Calculated properties

r2SCAN+rVV10 gives a single Pd adatom on Ir(100) a distance to the nearest Ir atom (at its lowest site) of 2.64 Å, a height above the clean surface's outermost atom (at its lowest site) of 1.80 Å, a Bader charge (at its lowest site) of 0.03 e and a magnitude of its Hirshfeld spin moment (at its lowest site) of 0.00 μB.